First-principles data

Formula & Symmetry & Functional & Lowest optical-branch frequency at the BZ center (negative for an imaginary mode) [1/cm] \\
\hline
HfPt2S2Se4 & Cm & r2SCAN+D3(BJ) & 28.99 \\